1. Al2Si2O7, (001) film, about 9 Å thick (on the ordered crystal's own axes): DFT (LDA) electron affinity 2.53 eV
2. t-barium tin tetrafluoride, freestanding sheet, 1-layer-thick film: PBEsol+D3(BJ) electron affinity 1.08 eV
3. GaSe, sheet: PBE+D3 electron affinity 3.91 eV
4. SnSSe (C2/m), freestanding sheet, 2-layer: LDA+SOC electron affinity 5.58 eV
5. Ge2TeSe, sheet: DFT (r2SCAN) electron affinity 3.34 eV
6. InGaP2(11-20) surface (P3m1), t_film = 6.1 Å: DFT-PBE electron affinity 4.39 eV
7. gallium(III) phosphide (GaP), thin (10-10)-oriented layer, ~10 Å thick, outermost P replaced by N: AM05 electron affinity 4.05 eV
8. Ga3P2As (I-4m2), (100) surface, 7.8 Å film: DFT-PBEsol electron affinity 4.17 eV
9. InGaSb2(100) surface (Pmn2_1), t_film = 6.7 Å: DFT (r2SCAN) electron affinity 4.38 eV
10. stishovite (SiO2) (P42/mnm), (110) surface, 9.0 Å film: HSE06@PBE electron affinity 3.62 eV; vs measured: SiO2 (amorphous): electron affinity = 0.9 eV (298 K)
11. 1T-PtSe2 (P-3m1), sheet, 2 layers: DFT (LDA) electron affinity 4.85 eV
12. CdMgTe2(11-20) surface (P3m1), t_film = 4.6 Å: HSE06@PBE electron affinity 2.92 eV
13. ZrO2 (P42/nmc), (100) surface, 10.9 Å film: HSE06@PBE electron affinity 1.68 eV; vs measured: ZrO2 (phase not stated): electron affinity = 2.07 eV
14. PbFBr (P4/nmm), freestanding sheet, 2-layer: HSE06@PBE electron affinity 4.06 eV
15. zincblende boron nitride(110) surface, t_film = 7.6 Å: rSCAN electron affinity 3.86 eV; vs measured: BN (cubic, F-43m): electron affinity = -0.3 eV
16. C (Fd-3m), (111) surface, 10.3 Å film, hydrogen-capped: r2SCAN+rVV10 electron affinity 0.55 eV
17. SrZnPF, (100) film, about 8 Å thick: optB88-vdW electron affinity 2.87 eV
18. indium(III) nitride (InN), (10-10) surface, t_film = 9.2 Å: DFT-PBEsol electron affinity 4.84 eV; vs measured: InN (P63mc): electron affinity = 5.8 eV
19. calcia (CaO), (110) surface, t_film = 13.3 Å: DFT (r2SCAN) electron affinity 1.05 eV; vs measured: CaO (Fm-3m): electron affinity = 0.8 eV (approximate)
20. palladium(II) selenite (PdSeO3), neutral oxygen vacancy (VO) (3-fold site) in a sheet, 20-atom simulation cell: DFT (LDA) (remark: doubtful) electron affinity 5.14 eV
21. Cu2InAlO4(10-10) surface (P-3m1), t_film = 10.8 Å: DFT-PBE electron affinity 4.54 eV
22. Ga2NAs(11-20) surface (P3m1), t_film = 3.6 Å: DFT-PBEsol electron affinity 3.28 eV
23. SnSb2S2Te2 (R3m), freestanding sheet, 2-layer: hybrid DFT (HSE06) (remark: doubtful: the step to a band edge, which was taken from another method's bands, may not hold here) electron affinity 5.12 eV
24. PbCdTe2(11-20) surface (R-3m), t_film = 6.6 Å: DFT-PBE electron affinity 4.40 eV